First-principles data

* monoclinic ordered GeS₀.₅Te₀.₂₅Se₀.₂₅ (Pm), (2,2) superlattice: DFT-PBEsol average distance from Te to its 6 nearest neighbors 2.919 Å, average distance from Se to its 6 nearest neighbors 2.809 Å
* monoclinic Cd1 Pb3 Se2 Te2 (P2₁/m), (2,2) superlattice: DFT-r2SCAN average distance from Te to its 6 nearest neighbors 3.195 Å, average distance from Se to its 6 nearest neighbors 3.063 Å